Calculated properties

With HSE06, we obtain for the complex formed by a zirconium substitutional on aluminum and a hafnium substitutional on aluminum in 2H-AlN (lowest-energy configuration for each charge state) (remark: not checked against measurements) a lowest principal value of the defect elastic dipole, q = +1, Fermi energy at the valence-band maximum (expansion positive) of 20.6 eV, a second-largest principal value of the elastic dipole tensor Pij at q = +1 with the Fermi level at the valence band edge (positive sign for expansion) of 24.1 eV and a highest elastic dipole principal value for the defect with charge +1, Fermi level at the top of the valence band (expansion positive) of 25.3 eV. Calculations on Ca on Al's site next to N on O's site in alpha-Al2O3 (space group R-3c) (in its lowest form at each charge) with r2SCAN (remark: the pair may not be bound; not checked against measurements) yield a lowest principal value of the defect elastic dipole, q = -2, Fermi energy at the valence-band maximum (expansion positive) of 10.0 eV, a second-largest principal value of the elastic dipole tensor Pij at q = -2 with the Fermi level at the valence band edge (positive sign for expansion) of 35.8 eV and a highest elastic dipole principal value for the defect with charge -2, Fermi level at the top of the valence band (expansion positive) of 36.7 eV. Calculations on the complex formed by a fluorine interstitial defect and a zinc substitutional on indium in bixbyite In2O3 (lowest-energy configuration for each charge state) with HSE06 (remark: the supercell may bias an open shell's anisotropy; not checked against measurements) yield a lowest principal value of the defect elastic dipole, q = -1, Fermi energy at the valence-band maximum (expansion positive) of 1.0 eV, a second-largest principal value of the elastic dipole tensor Pij at q = -1 with the Fermi level at the valence band edge (positive sign for expansion) of 4.3 eV and a highest elastic dipole principal value for the defect with charge -1, Fermi level at the top of the valence band (expansion positive) of 8.9 eV. With HSE06, we obtain for the complex formed by a calcium vacancy and a lanthanum substitutional on calcium in fluorite CaF2 (lowest-energy configuration for each charge state) (remark: the supercell may bias an open shell's anisotropy; not checked against measurements) an algebraically smallest eigenvalue of Pij, the elastic dipole tensor, in the 0 charge state (positive if the crystal expands) of 6.2 eV, a P2 (q = 0), elastic dipole tensor eigenvalue with P1 ≤ P2 ≤ P3 (positive for expansion) of 8.8 eV and a P1 in the 0 charge state (elastic dipole principal values ordered P1 ≥ P2 ≥ P3, positive for dilatation of the crystal) of 10.2 eV. Calculations on an iridium substitutional on gallium in β-Ga2O3 (space group C2/m) (lowest-energy configuration for each charge state) with r2SCAN (remark: the supercell may bias an open shell's anisotropy; not checked against measurements) yield a lowest principal value of the defect elastic dipole, q = +1, Fermi energy at the valence-band maximum (expansion positive) of 1.5 eV, a second-largest principal value of the elastic dipole tensor Pij at q = +1 with the Fermi level at the valence band edge (positive sign for expansion) of 3.8 eV and a highest elastic dipole principal value for the defect with charge +1, Fermi level at the top of the valence band (expansion positive) of 5.3 eV. With DD-r²SCAN, we obtain for the complex formed by a tellurium substitutional on arsenic and a beryllium substitutional on aluminum in zincblende AlAs (lowest-energy configuration for each charge state) (remark: not checked against measurements) an algebraically smallest eigenvalue of Pij, the elastic dipole tensor, in the 0 charge state (positive if the crystal expands) of -0.2 eV, a P2 (q = 0), elastic dipole tensor eigenvalue with P1 ≤ P2 ≤ P3 (positive for expansion) of -0.2 eV and a P1 in the 0 charge state (elastic dipole principal values ordered P1 ≥ P2 ≥ P3, positive for dilatation of the crystal) of 0.4 eV. Calculations on the complex formed by an yttrium substitutional on hafnium and an aluminum substitutional on hafnium in ferroelectric orthorhombic HfO2 (lowest-energy configuration for each charge state) with HSE06 (remark: not checked against measurements) yield an algebraically smallest eigenvalue of Pij, the elastic dipole tensor, in the 0 charge state (positive if the crystal expands) of 4.7 eV, a P2 (q = 0), elastic dipole tensor eigenvalue with P1 ≤ P2 ≤ P3 (positive for expansion) of 11.2 eV and a P1 in the 0 charge state (elastic dipole principal values ordered P1 ≥ P2 ≥ P3, positive for dilatation of the crystal) of 12.4 eV. With r2SCAN, we obtain for the complex formed by a boron vacancy and a silicon substitutional on boron in cubic BAs (space group F-43m) (lowest-energy configuration for each charge state) (remark: not checked against measurements) a lowest principal value of the defect elastic dipole, q = -2, Fermi energy at the valence-band maximum (expansion positive) of 8.3 eV, a second-largest principal value of the elastic dipole tensor Pij at q = -2 with the Fermi level at the valence band edge (positive sign for expansion) of 10.8 eV and a highest elastic dipole principal value for the defect with charge -2, Fermi level at the top of the valence band (expansion positive) of 11.0 eV.